Calculated properties

Calculations on ordered MgSe0.75S0.25 [No. 160] (element: Se) with r²SCAN, with a core hole yield a mean Se 3d5/2 binding energy with a core hole of 52.62 eV and a range of the Se 3d5/2 binding energies over the sites of 0.08 eV.